At the LAK on r²SCAN geometries level, an O atom (bonded to 1 In and 2 Zn at 1.87 to 2.10 Å) in amorphous In-Ga-Zn-O (In:Ga:Zn = 2:2:1) (pristine structure from quench run 7) (remark: such values missed their lab check; a learned potential made the glass) shows a C_Q (e²qQ/h) of ¹⁷O of 4.52 MHz. At the HSE06 on r²SCAN geometries level, an O atom (bonded to 2 In and 1 Zn; 2.78 Å from the defect) at an O vacancy holding one H (charge +1; as H on metal; the missing O was bonded to 1 In, 1 Ga and 2 Zn; nearest metals Ga at 1.9 Å, Zn at 2.0 Å, In at 2.5 Å, Zn at 2.6 Å and Zn at 3.3 Å) in amorphous In-Ga-Zn-O (In:Ga:Zn = 1:1:4) (remark: such values missed their lab check; a learned potential made the glass) shows a C_Q (e²qQ/h) of ¹⁷O of 5.48 MHz. According to LAK on r²SCAN geometries, an O atom (bonded to 4 Ga; 3.03 Å from the defect) at interstitial H (charge +1; as a hydroxyl; nearest metals Ga at 2.3 Å, Ga at 2.6 Å, Ga at 2.6 Å, Ga at 2.7 Å and Ga at 2.9 Å) in indium gallium oxide (amorphous, 1 In per 5 Ga) (remark: such values missed their lab check; a learned potential made the glass) has a C_Q (e²qQ/h) of ¹⁷O of -1.50 MHz. According to LAK on r²SCAN geometries, an O atom (bonded to 3 In and 1 Ga; 3.08 Å from the defect) at an O vacancy holding one H (charge +1; as H on metal; the missing O was bonded to 2 In, 1 Ga and 1 Zn; nearest metals Ga at 2.0 Å, Zn at 2.2 Å, In at 2.4 Å, In at 2.6 Å and In at 2.8 Å) in amorphous In-Ga-Zn-O (In:Ga:Zn = 4:1:1) (remark: such values missed their lab check; a learned potential made the glass) has a C_Q (e²qQ/h) of ¹⁷O of 3.62 MHz. According to HSE06 on r²SCAN geometries, an O atom (bonded to 1 In, 1 Ga and 1 Zn at 1.85 to 2.05 Å) in low-density amorphous InGaZnO4 (5.53 g/cm³) (pristine structure from quench run 2) (remark: such values missed their lab check; a learned potential made the glass) has a C_Q (e²qQ/h) of ¹⁷O of 4.77 MHz. According to LAK on r²SCAN geometries, an O atom (bonded to 1 In, 1 Ga and 1 Zn; 2.76 Å from the defect) at an O vacancy holding two H (charge +2; as one H on metal and a hydroxyl; the missing O was bonded to 3 Ga; nearest metals Ga at 1.8 Å, Ga at 2.4 Å, Ga at 2.8 Å, Ga at 2.9 Å and Ga at 3.1 Å) in amorphous In-Ga-Zn-O (In:Ga:Zn = 1:4:1) (remark: such values missed their lab check; a learned potential made the glass) has a C_Q (e²qQ/h) of ¹⁷O of 5.28 MHz. At the LAK on r²SCAN geometries level, an O atom (bonded to 2 In, 1 Ga and 1 Zn; 3.39 Å from the defect) at an O vacancy (charge +2; the missing O was bonded to 2 In and 1 Ga; nearest metals Ga at 2.4 Å, In at 2.6 Å, Ga at 3.2 Å, In at 3.3 Å and Zn at 3.4 Å) in amorphous In-Ga-Zn-O (In:Ga:Zn = 3:1:2) (remark: such values missed their lab check; a learned potential made the glass) shows a C_Q (e²qQ/h) of ¹⁷O of -1.49 MHz. At the HSE06 on r²SCAN geometries level, an O atom (bonded to 1 In, 1 Ga and 1 Zn at 1.81 to 2.17 Å) in amorphous In-Ga-Zn-O (In:Ga:Zn = 5:1:3) (pristine structure from quench run 1) (remark: such values missed their lab check; a learned potential made the glass) shows a C_Q (e²qQ/h) of ¹⁷O of 4.34 MHz. According to LAK on r²SCAN geometries, an O atom (bonded to 2 In, 1 Ga and 1 Zn; 2.75 Å from the defect) at an O vacancy (charge 0; the missing O was bonded to 1 In and 2 Ga; nearest metals Ga at 1.6 Å, Ga at 1.6 Å, In at 2.7 Å, Ga at 3.2 Å and Zn at 3.3 Å) in amorphous In-Ga-Zn oxide (In:Ga:Zn = 2:1:2) (remark: such values missed their lab check; a learned potential made the glass) has a C_Q (e²qQ/h) of ¹⁷O of -1.81 MHz. According to r2SCAN, an O atom (bonded to 4 Zn; 3.67 Å from the defect) at an O vacancy (charge +2; the missing O was bonded to 1 Ga and 2 Zn; nearest metals Zn at 2.3 Å, Zn at 2.6 Å, Zn at 2.7 Å, Zn at 2.7 Å and Ga at 3.1 Å) in gallium zinc oxide (amorphous, 1 Ga per 5 Zn) (remark: such values missed their lab check; a learned potential made the glass; includes a lasting rearrangement of the glass) has a C_Q (e²qQ/h) of ¹⁷O of 2.21 MHz and a ηQ of 0.81. According to HSE06 on r²SCAN geometries, an O atom (bonded to 1 In and 2 Ga at 1.87 to 2.35 Å) in indium gallium oxide (amorphous, 3 In per 1 Ga) (pristine structure from quench run 1) (remark: such values missed their lab check; a learned potential made the glass) has a C_Q (e²qQ/h) of ¹⁷O of 4.82 MHz. According to r2SCAN, an O atom (bonded to 3 In; 3.70 Å from the defect) at an O vacancy (charge 0; the missing O was bonded to 2 In and 1 Zn; nearest metals In at 1.7 Å, Zn at 1.8 Å, In at 1.9 Å, In at 3.3 Å and Zn at 3.3 Å) in amorphous In-Ga-Zn oxide (In:Ga:Zn = 3:1:1) (remark: such values missed their lab check; a learned potential made the glass; it may ionize in a larger cell; includes a lasting rearrangement of the glass) has a C_Q (e²qQ/h) of ¹⁷O of -4.29 MHz and a ηQ of 0.84.